Simulation summary

A (110)-oriented surface of VW₂Si₆ [I4/mmm] (9.0 Å film) was studied in r²SCAN+SOC, where its surface formation energy equals 2.3 J m-2.
Within SevenNet-0 (machine-learned potential), a (110)-oriented surface of zinc-blende BeO (5.4 Å film) is found to have a surface formation energy of 1.3 J m-2.
A (100)-oriented surface of BaTiRhP₂ [I4̄m2] (3.9 Å film) was studied in r²SCAN (remark: doubtful: it includes the strain energy of another functional's geometry), where its surface formation energy equals 1.2 J m-2.
The (110) surface of PdCuAl2 [Fm-3m] (10.6 Å film) was studied in GGA-PBEsol, where its surface formation energy equals 1.3 J m-2.
Within r²SCAN, a (100)-oriented surface of HfNiGe₂ [P4/nmm] (5.7 Å film) is found to have a surface formation energy of 1.8 J m-2.
A (0001)-oriented surface of SnNi₂Se₃ [P3̄m1] (15.2 Å film) was studied in MACE-MPA-0 (machine-learned potential), where its surface formation energy equals 0.2 J m-2.
A (100)-oriented surface of Y₃Rh [Pnma] (7.1 Å film) was studied in PET-OMAD-S (machine-learned potential), where its surface formation energy equals 1.2 J m-2.
A (110)-oriented surface of LiScPdGe [F4̄3m] (8.8 Å film) was studied in PET-OMat-S (machine-learned potential), where its surface formation energy equals 1.1 J m-2.
Within WC, the (110) surface of ZnO [I4/m] (11.6 Å film) (remark: doubtful: it includes the strain energy of another functional's geometry) is found to have a surface formation energy of 0.6 J m-2.
A (110)-oriented surface of MgIrZn [I4mm] (13.3 Å film) was studied in GGA-PBEsol, where its surface formation energy equals 1.6 J m-2.
Within HSE, a (100)-oriented surface of YHf₂Zr₃N₆ [C2/m] (20.6 Å film) (remark: doubtful: it includes the strain energy of another functional's geometry) is found to have a surface formation energy of 1.6 J m-2.
A (110)-oriented surface of In₃As₂Sb [Cmc2₁] (8.6 Å film) was studied in r²SCAN, where its surface formation energy equals 0.4 J m-2.
A (110)-oriented surface of half-Heusler TaCoSn (8.3 Å film) was studied in PET-OMat-S (machine-learned potential), where its surface formation energy equals 2.0 J m-2.
The (110) surface of RhNi4 [I4/m] (7.9 Å film) was studied in SevenNet-0 (machine-learned potential), where its surface formation energy equals 2.3 J m-2.
Within LDA, a (001)-oriented surface of RbFeS₂ [C2/c] (7.2 Å film) (remark: doubtful: it includes the strain energy of another functional's geometry) is found to have a surface formation energy of 0.8 J m-2.
A (001)-oriented surface of K₃WS₄ [I4̄3m] (15.2 Å film) was studied in GGA-PBEsol, where its surface formation energy equals 0.2 J m-2.
Within PET-MAD-S 1.6 (machine-learned potential), a (100)-oriented surface of Pb₂SnSSe₂ [Imm2] (8.4 Å film) is found to have a surface formation energy of 0.2 J m-2.
Within r²SCAN+rVV10, a (112̄0)-oriented surface of AlB2-type ScZn₂ (6.4 Å film) is found to have a surface formation energy of 1.8 J m-2.
The (010) surface of MnFe3Co2 [Cmmm] (6.0 Å film) was studied in MEAM (force field), where its surface formation energy equals 2.2 J m-2.
A (110)-oriented surface of Ti₃VFe₄ [P4/mmm] (6.1 Å film) was studied in r²SCAN (remark: doubtful: it includes the strain energy of another functional's geometry), where its surface formation energy equals 2.5 J m-2.
Within r²SCAN, a (112̄0)-oriented surface of ordered In₀.₅Ga₀.₅P₀.₅Sb₀.₅ [P3m1] (8.4 Å film) is found to have a surface formation energy of 0.2 J m-2.
Within HISS+SOC, a (001)-oriented surface of BiAlO₃ [Pcca] (9.8 Å film) (remark: doubtful: it includes the strain energy of another functional's geometry) is found to have a surface formation energy of 1.8 J m-2.
Within AM05, a (101)-oriented surface of Zr₄PtGa [P4/mcc] (4.2 Å film) (remark: doubtful: it includes the strain energy of another functional's geometry) is found to have a surface formation energy of 2.0 J m-2.
A (100)-oriented surface of AcZnPO [P4/nmm] (6.1 Å film) was studied in r²SCAN+D3(BJ) (remark: doubtful: it includes the strain energy of another functional's geometry), where its surface formation energy equals 1.2 J m-2.
Within r²SCAN, a (100)-oriented surface of CdSe [Pmmn] (8.6 Å film) is found to have a surface formation energy of 0.3 J m-2.
Within GGA-PBEsol, a (001)-oriented surface of Fe3C-type Pt₃Si (8.3 Å film) is found to have a surface formation energy of 2.0 J m-2.
Within HISS, a (110)-oriented surface of FeRhPdZn [F4̄3m] (6.3 Å film) (remark: doubtful: it includes the strain energy of another functional's geometry) is found to have a surface formation energy of 1.5 J m-2.
A (100)-oriented surface of CaRuCuSi₂ [I4̄m2] (11.9 Å film) was studied in HSE03 (remark: doubtful: it includes the strain energy of another functional's geometry), where its surface formation energy equals 1.5 J m-2.
A (001)-oriented surface of Zr₂TaGe₆ [C222] (20.8 Å film) was studied in HSE (remark: doubtful: it includes the strain energy of another functional's geometry), where its surface formation energy equals 1.7 J m-2.
Within r²SCAN+SOC, the (101) surface of Mg3IrAu2 [P4/mmm] (15.0 Å film) (remark: doubtful: it includes the strain energy of another functional's geometry) is found to have a surface formation energy of 1.5 J m-2.
Within r²SCAN+SOC, a (101)-oriented surface of Ti₅AlPb₂ [I4/mcm] (4.6 Å film) (remark: doubtful: it includes the strain energy of another functional's geometry) is found to have a surface formation energy of 1.5 J m-2.
A (110)-oriented surface of HfCoNiIn [F4̄3m] (8.7 Å film) was studied in HSE (remark: doubtful: it includes the strain energy of another functional's geometry), where its surface formation energy equals 2.0 J m-2.